First-principles data

## Ag2SeS in R-3m
r2SCAN+rVV10 results
net moment: 0.00 μB/atom

## YScTe3Se in P-1
r2SCAN meta-GGA results
shear modulus: 21 GPa
Young's modulus: 54 GPa

## ZnInAlGeSb4 in #82
HSE06 hybrid DFT results
energy of formation: -0.15 eV/atom

## (11-2) Cu2CdSiSeS3 surface in #8
r2SCAN+rVV10 results
surface energy: 0.68 J/m2

## monoclinic Co3Se4
r2SCAN+rVV10 results
energy of formation: -0.32 eV/atom
measured: Co0.75Se (alloy, γ): formation enthalpy -54.5 kJ/mol, or -0.323 eV/atom (298.15 K, recalculated from 700 K with estimated heat capacity, electrochemical cell EMF)

## TiMoSi4 in #123
DFT (PBEsol) results
bulk modulus: 181 GPa

## Sr2PH in #14
DD-RSH-CAM with spin-orbit coupling results
calculated excess of the least direct gap over the band gap by DD-RSH-CAM: 0.13 eV

## Ba3VO5 in I4/mcm
r2SCAN+U results
shear modulus: 35 GPa
Young's modulus: 92 GPa

## CoBe8Ga in R3m, spin-orbit: if heavy
r2SCAN meta-GGA results
phonon-limited resistivity at 300 K along the best direction in r2SCAN, with any correction for spin-orbit coupling: 26.40 μΩ cm
ratio of the highest to the lowest resistivity by direction in r2SCAN, with any correction for spin-orbit coupling: 1.22
phonon-limited resistivity at 77 K by Ziman's formula in r2SCAN, with any correction for spin-orbit coupling: 2.15 μΩ cm
rise of the phonon-limited resistivity with temperature at 300 K in r2SCAN, with any correction for spin-orbit coupling: 0.465 % per K
Drude lifetime of the electrons at 300 K in r2SCAN, with any correction for spin-orbit coupling: 11.8 fs
plasma energy in r2SCAN, with any correction for spin-orbit coupling: 3.73 eV

## Al6C5 in #167
HSE06 hybrid DFT results
volume: 14.4 Å³/atom

## Ni2PtSn4 in #166, spin-orbit: if heavy
the Boltzmann equation for a metal (on r2SCAN's electron-phonon coupling, with PBEsol's spin-orbit correction) results
phonon-limited resistivity at 300 K in r2SCAN, with any correction for spin-orbit coupling: 7.95 μΩ cm
phonon-limited resistivity at 300 K along the best direction: 6.29 μΩ cm
ratio of the highest to the lowest resistivity by direction: 2.66
mean free path of electrons at 300 K in r2SCAN, with any correction for spin-orbit coupling: 16.2 nm
Drude lifetime of the electrons at 300 K in r2SCAN, with any correction for spin-orbit coupling: 16.9 fs
resistivity at 300 K of a square wire 8 nm wide in r2SCAN, with any correction for spin-orbit coupling: 17.5 μΩ cm

## YBO3 in #167
HSE06 hybrid DFT results
calculated least direct gap: 7.06 eV
calculated band gap with spin-orbit coupling: 7.04 eV
density: 4.14 g/cm³
energy above competing phases: 35 meV/atom

## Mn4B4H in #25
r2SCAN meta-GGA results
remark: the magnetic order is undecided
net moment: 1.01 μB/atom

## (211) Ba2MgNbO6 surface in #225
r2SCAN meta-GGA results
surface energy: 0.94 J/m2

## Sc2Zr3Te6 in #162
r2SCAN+rVV10 results
remark: the magnetic order is undecided
net moment: 0.00 μB/atom

## Fe5RuBe4Si6 in #139
r2SCAN meta-GGA results
density: 6.06 g/cm³
energy above competing phases: 68 meV/atom
cohesive energy: 4.83 eV/atom
states at Fermi level: 0.05 per eV per atom